Calculated properties

| Formula | Case | Functional | Remark | Activation barrier relative to the adsorbed reactant [eV] |
|---|---|---|---|---|
| reaction RuO(EtCp)* → Ru(EtCp)* + O* on Ru(10-11) | - | optB88-vdW//rev-vdW-DF2 | the same calculation in rev-vdW-DF2 missed its lab check | 0.16 |
| reaction Mo(CH3C(O)CC(CH3)O)(acac)2* → Mo(acac)2* + CH3C(O)CC(CH3)O* on Mo(110) | acac: acetylacetonate | optB88-vdW//rev-vdW-DF2 | the same calculation in rev-vdW-DF2 missed its lab check | 0.66 |